(111) surface of TiN with a full oxygen overlayer where the next nitrogen layer would lie and hydrogen on every third oxygen atom, surface Ti atom (bonded to 3 O, and to 2 F of the adsorbate; 1.0 Å above the adsorbate-free surface's top heavy atom) beside reacted XeF2 (split into Xe (with no bond to the surface) and 2 × F (on Ti)), adsorbate coverage of 1.08 per nm² / r²SCAN ΔSCF on r²SCAN+rVV10 geometries (remark: its lab check passed, but had no case like this; an idealized termination; other products may be lower) / ΔBE(Ti 2p3/2) vs. the substrate peak: 1.76 eV / initial-state term of ΔEB(Ti 2p3/2) relative to the substrate line: 1.76 eV / core-hole screening contribution to the Ti 2p3/2 BE shift relative to the substrate signal: 0.00 eV
clean C54 TiSi2(001) surface, surface Ti atom (bonded to 8 Si, and to N of the adsorbate; 0.1 Å above the adsorbate-free surface's top heavy atom; one of 2 alike) beside intact adsorbed Hf(NMe2)4, adsorbate coverage of 0.64 per nm² / RPBE ΔSCF on r²SCAN+rVV10 geometries (remark: its lab check passed, but had no case like this; the thin slab distorts; the surface is metastable, as it has a lower form) / ΔBE(Ti 2p3/2) vs. the substrate peak: 0.77 eV
hydroxylated anatase TiO2(001), with 4.7 terminal OH per nm², Ti atom (in C4H12N2Ti; bonded to 2 N, and to 3 O of the surface) of the adsorbed product of the step O-H* + O-Ti(NMe2)3* → (O)2Ti(NMe2)2* + HNMe2 (earlier: Ti(NMe2)4 binds at O-H and loses NMe2 as HNMe2), coverage 0.78 per nm² / r²SCAN ΔSCF on r²SCAN+rVV10 geometries (remark: not checked against measurements; the real surface's full reconstruction is left out; the product may have lower forms; less sure for a transition metal in a compound) / core-level Ti 2p3/2 binding-energy shift (relative to Ti bonded to 4 N in gaseous Ti(NMe2)4): 1.77 eV / initial-state part of the Ti 2p3/2 shift (relative to Ti bonded to 4 N in gaseous Ti(NMe2)4): 2.78 eV / final-state (screening) part of the Ti 2p3/2 shift (relative to Ti bonded to 4 N in gaseous Ti(NMe2)4): -1.01 eV